First-principles data

[r²SCAN+U] LaMgFe2O6 [P1]: minimum iron–oxygen bond distance d_min = 1.89 angstrom, minimum magnesium–oxygen bond distance d_min = 2.06 angstrom, minimum lanthanum–oxygen bond distance d_min = 2.33 angstrom
[r²SCAN] RhPt3Sb8 [R-3]: rhodium 4d density of states at the Fermi energy per eV per rhodium atom = 0.14, platinum 5d density of states at the Fermi energy per eV per platinum atom = 0.052, antimony 5s density of states at the Fermi energy per eV per antimony atom = 0.015, antimony 5p density of states at the Fermi energy per eV per antimony atom = 0.31
[r²SCAN] tetragonal In₈PtCe₂ [No. 123]: V/N = 25 Å³ per atom
[r²SCAN+U] cubic W₄SrO₁₂ [No. 229]: unscreened Drude plasma energy = 4.26 eV, ħω of the lowest plasmon = 1.99 eV, width of the transparent region above the plasmon frequency = 1.53 eV, plasmonic quality factor −ε1/ε2 at 633 nm = 0.77, solar absorptivity of the opaque material = 43 %, luminous transmittance T_lum for a 10 nm thin film = 98 %
[r²SCAN+rVV10] tetragonal Ba₂GeTe₂F₂ [No. 115] (remark: elastically unstable): elastic stiffness constant C11 = 67.2 GPa, elastic stiffness constant C12 = 29.5 GPa, elastic stiffness constant C13 = 36.3 GPa, elastic stiffness constant C33 = 47.4 GPa, elastic stiffness constant C44 = -41.0 GPa, elastic stiffness constant C66 = 16.7 GPa
[r²SCAN shifted to the HSE06 gap] PbPtCrO6 [P-31c]: computed absorption onset relative to the band gap = 0.04 eV, E_onset (direct absorption, α = 10/μm) = 1.62 eV, direct absorption coefficient at 589 nm = 30 per μm, ideal solar cell efficiency for a 0.5 μm thick absorber with direct absorption only = 31.7 %
[r²SCAN] orthorhombic Au₂NiLa [No. 63]: absorption cross section per particle volume (C_abs/V) for a small sphere immersed in water, 400 to 700 nm = 19 μm²/μm³, absorption cross section per particle volume (C_abs/V) for a small sphere immersed in water, 700 to 1350 nm = 6.1 μm²/μm³
[r²SCAN] TaRhPt [Imm2]: unscreened plasma frequency = 5.40 eV, vF,rms = 5.32 ×10⁵ m/s, ρ0 × λ = 9.74 ×10⁻¹⁶ Ω m², min. plasma freq. = 4.16 eV, max. plasma freq. = 6.89 eV, electrical resistivity times electron mean free path (ρ·λ) for transport along the best axis = 6.36 ×10⁻¹⁶ Ω m²
[r²SCAN] orthorhombic SnIr₂Y₂ [No. 71]: unscreened plasma frequency = 3.83 eV, vF,rms = 4.74 ×10⁵ m/s, ρ0 × λ = 17.1 ×10⁻¹⁶ Ω m², min. plasma freq. = 3.07 eV, max. plasma freq. = 4.80 eV, electrical resistivity times electron mean free path (ρ·λ) for transport along the best axis = 11.9 ×10⁻¹⁶ Ω m²
[r²SCAN+U] triclinic Ni₃Cs₄O₆ [No. 2]: V/N = 20 Å³ per atom
[r²SCAN] trigonal Ni₂ScCaGe₂ [No. 164]: ρλ product along the least favorable axis = 27.1 ×10⁻¹⁶ Ω m²
[r²SCAN+rVV10] tetragonal Ru₂BaSb₂ [No. 139] (remark: metallic, and in good metals electrons carry most of the heat): electronic part of the thermal conductivity (WF law, r2SCAN, 300 K) = 22 W m-1 K-1, ratio of bulk modulus to shear modulus = 1.74, P-wave velocity VP = 3.83 km s⁻¹, transverse elastic wave velocity vt = 2.19 km s⁻¹, mean sound velocity vm = 2.43 km s⁻¹, Debye temperature = 251 K, minimum lattice contribution to the thermal conductivity = 0.55 W m-1 K-1
[r²SCAN] orthorhombic Au₄PtPd [No. 38]: minimum palladium–gold bond distance d_min = 2.81 angstrom, minimum platinum–gold bond distance d_min = 2.81 angstrom
[r²SCAN] orthorhombic Au₅AgPd₆ [No. 65]: average Bader volume per Pd atom = 15.3 Å^3, average Bader volume per Ag atom = 15.3 Å^3, average Bader volume per Au atom = 17.6 Å^3
[r²SCAN] monoclinic GaNiSr [No. 12]: ⟨q_Bader⟩(Sr) = 1.28 e, ⟨q_Bader⟩(Ni) = -0.85 e, ⟨q_Bader⟩(Ga) = -0.44 e
[r²SCAN+SOC] orthorhombic AlAuSe₂ [No. 72]: valence-band spin splitting Δv = 0.00 meV, k-linear spin-splitting coefficient of the valence band = 0.00 eV Å, spin splitting of the conduction band = 0.00 meV, linear spin-splitting coefficient of the conduction band = 0.00 eV Å